[r²SCAN] MoNbP3Ta (Amm2), ε = +2% along [100], all other strain components zero: mean nearest-neighbour (NN) spacing = 2.513 Å, shortest Nb–neighbor distance in the first coordination shell = 2.544 Å, longest center-to-vertex distance in the Nb coordination polyhedron = 2.556 Å
[DFT-LDA] ordered PbHf0.5Ti0.5O3 (P4mm) (remark: doubtful: it includes the strain energy of another functional's geometry): energy per atom referenced to the Amm2 structure = -9.86 meV/atom